DFT results

At the HSE06-D3(BJ)//r2SCAN+rVV10 level, the etch step *AlF2 + *O + HF(g) + HF(g) → *AlF2-F + *O-H + HF(g) (HF splitting its H-F bond over AlF2 and O, with a second HF as the proton's relay) on amorphous Al2O3 with an areal fluorine density of 7.2 atoms/nm² (at a site with one Al that starts bonded to F at 1.65, F at 1.72, O at 1.79 and O at 1.82 Å, 1.11 nm² cell) (remark: not checked against measurements; a better way to the gas may need less; one patch of a glass that a learned potential made; one site of one small amorphous model; the surface is metastable, as it has a lower form) shows a desorption energy E_des of the volatile product of 0.74 eV.
At the rev-vdW-DF2//r2SCAN+rVV10 level, the etch step (*O)SiF3 + ClF3(g) → *OClF2 + SiF4(g) (ClF3 breaking the last Si-O back bond; once the site has reacted with 1 HF) on hydroxylated α-quartz SiO2(0001) (9.7 geminal silanols/nm²) (1.44 nm² cell) (remark: not checked against measurements; a better way to the gas may need less) shows a desorption energy E_des of the volatile product of 0.29 eV.